{"formula": "Ir(111) with 1/4 ML of substitutional Zr in the topmost layer", "xc": "r2SCAN+rVV10", "remark": "the added element's arrangement is assumed", "d-band center εd (top-layer Ir, vs. EF) [eV]": -2.16, "d-band center εd (top-layer Zr, vs. EF) [eV]": 1.12}
{"formula": "pristine Ru(0001) slab", "case": "band of the scissor of NH2 bonded to two Ru (one mode per cell) at the reacting site after the step NH3 → NH2* + H* (NH3 dissociates at a bond to H), in-plane cell area of 1.0 nm²", "xc": "r2SCAN+rVV10", "remark": "such values missed their lab check in r2SCAN+rVV10; the product may have lower forms", "harmonic normal-mode frequency [cm-1]": 1551, "harmonic vibrational frequency upon H-to-D isotopic substitution [cm-1]": 1142}
{"formula": "H_i in amorphous Ga₂O₃", "case": "q = +1, H attached to an O that binds Ga at 1.85 Å and 1.93 Å, with the second-nearest O 1.52 Å from H", "xc": "r2SCAN", "remark": "a learned potential made the glass; this method's wavenumbers just missed their lab check", "O-H stretching vibration wavenumber without anharmonic correction [cm-1]": 2610, "O–H bond length [Å]": 1.021, "H Bader charge [e]": 0.62}
{"formula": "polar Pca2₁ HfO₂ containing Gd on 6.25% of cation sites together with compensating O-site vacancies on 1.56% of O sites", "case": "stress-free boundary conditions, one quasirandom Hf₃₀Gd₂O₆₃ simulation cell, whole-cell polarization switching that swaps polar and spacer layers", "xc": "r2SCAN+rVV10", "remark": "this method missed its lab check; another path to the same state is lower; real films switch at far lower fields", "intrinsic coercive field from max. dE/dP along the path, forward switching [MV/cm]": 16.7, "backward intrinsic coercive field (maximum-slope estimate from the switching path) [MV/cm]": 13.8}